First-principles data

BaSrYSbO6 in F-43m by DFT-r2SCAN → calculated VBM–CBM gap 4.69 eV
Cs3Pm2ErTe6 in C2/m by DFT-HSE06 (remark: 4f levels left out) → calculated VBM–CBM gap 1.88 eV
tetragonal PdCu4Zn15 in P4/mmm, No. 123 by DFT-r2SCAN → calculated VBM–CBM gap 0.00 eV
SiTeSe in C2/m by DFT-HSE06 → calculated VBM–CBM gap 0.00 eV
trigonal LiTlInCl6 in P312, No. 149 by DFT-HSE06 → calculated VBM–CBM gap 0.54 eV
Ti15VO24 in P1 by DFT-HSE06 → calculated VBM–CBM gap 1.64 eV
rhombohedral Cr2GeVS6 in R3, No. 146 by DFT-HSE06 → calculated VBM–CBM gap 1.03 eV
tetragonal BaZrSeS2 in P4/mmm, No. 123 by DFT-HSE06 → calculated VBM–CBM gap 1.03 eV
monoclinic PbS3 in P21/m, No. 11 by DFT-HSE06 → calculated VBM–CBM gap 0.59 eV
Ba6PS4 in Cmcm by DFT-HSE06 → calculated VBM–CBM gap 0.00 eV
tetragonal Sc9HfZr2 in P4/mmm, No. 123 by DFT-r2SCAN → calculated VBM–CBM gap 0.00 eV
monoclinic magnesium hydrogen selenite (Mg(HSeO3)2) in P21/c, No. 14 by DFT-r2SCAN → calculated VBM–CBM gap 4.89 eV
tetragonal BaMn2CmO5 in P4/mmm, No. 123 by DFT-HSE06 → calculated VBM–CBM gap 0.00 eV
6H-perovskite Ba3MgSb2O9 by GW (G0W0@r²SCAN) → calculated VBM–CBM gap 5.57 eV
C24H34O6 in C2 by DFT-HSE06 → calculated VBM–CBM gap 4.82 eV
monoclinic Cs2NpO2F4 in C2/m, No. 12 by DFT-HSE06 → calculated VBM–CBM gap 4.23 eV
AgAlO2 in P63/mmc by DFT-HSE06 → calculated VBM–CBM gap 2.84 eV [measured: AgAlO2 (β, cristobalite type): band gap = 2.95 eV]
Cs3NbF8 in P63mc by DFT-HSE06 → calculated VBM–CBM gap 5.21 eV
hexagonal GdHICl in P63mc, No. 186 by DFT-HSE06 → calculated VBM–CBM gap 4.30 eV
triclinic C9H15NO4 in P-1, No. 2 by DFT-HSE06 → calculated VBM–CBM gap 5.14 eV
monoclinic CsTlGeOSe2 in C2/m, No. 12 by DFT-HSE06 → calculated VBM–CBM gap 2.88 eV
orthorhombic LaGa in P212121, No. 19 by DFT-r2SCAN → calculated VBM–CBM gap 0.00 eV
monoclinic Cs2GeS4 in C2/m, No. 12 by DFT-HSE06 → calculated VBM–CBM gap 3.42 eV
orthorhombic C16H12Br2N4O in Fdd2, No. 43 by r²SCAN+rVV10 → calculated VBM–CBM gap 3.05 eV